DFT results

sublimation Ga2(NHtBu)2Cl4(s) → Ga2(NHtBu)2Cl4(g), molecular crystal, space group P21/c, 2 formula units per primitive cell by rev-vdW-DF2 (remark: this method missed its lab check on differences between like compounds) => zero-point energy contribution to the sublimation enthalpy -1.5 kJ/mol